hydroxylated m-ZrO2(-111) at a bridging OH coverage of 4.5 nm⁻², surface Zr atom (bonded to 6 O, and to O of the adsorbate; 1.6 Å below the adsorbate-free surface's top heavy atom) beside adsorbed atomic O, at a coverage of 0.75/nm²; PBEsol ΔSCF on r2SCAN+rVV10 geometries (remark: its lab check passed, but had no case like this; a bond of the surface opens; less sure for a transition metal in a compound); Zr 3d5/2 binding energy shift relative to the substrate peak -0.06 eV